Computed values

1. In-Ga-Zn oxide (amorphous, 1:4:1 metal atomic ratio), 12 Zn atoms, quenched structure 4, no defects: r2SCAN meta-GGA (remark: such values missed their lab check; a learned potential made the glass) ⁶⁷Zn C_Q magnitude averaged over all sites 26.2 MHz, mean zinc-67 quadrupolar coupling magnitude C_Q for the 8 atoms with 4 oxygen nearest neighbours 25.4 MHz, mean zinc-67 quadrupolar coupling magnitude C_Q for the 3 atoms with 5 oxygen nearest neighbours 21.0 MHz